Formula  Functional  Remark  Result
one K atom on defect-free freestanding single-layer 1H-NbS2  RPBE on rev-vdW-DF2 geometries  not checked against measurements  energy barrier for passing through the monolayer from the landing site 7.61 eV
one Ti atom on free-standing pristine monolayer 1H-MoS2, at 6% biaxial tension  RPBE on r2SCAN+rVV10 geometries  not checked against measurements; may not be converged; a trap on the path costs more to leave; the highest hop lies on one face, not in the crossing  energy barrier for passing through the monolayer from the landing site 0.51 eV
one In atom on free-standing monolayer 1H-MoTe2 with one Mo vacancy  r2SCAN+rVV10  not checked against measurements; a trap on the path costs more to leave; assumes that the spin changes freely; leaving the opening costs more  energy barrier for passing through the monolayer from the landing site 0.41 eV
single W atom on free-standing monolayer 1H-TaS2 with one S of the top layer substituted by O  r2SCAN+rVV10 on rev-vdW-DF2 geometries  not checked against measurements; noisy, as this method makes the sheet falsely magnetic  through-sheet diffusion barrier from above, starting at the landing site 3.00 eV; E_b(bottom→top) through the sheet, referenced to the landing site 3.22 eV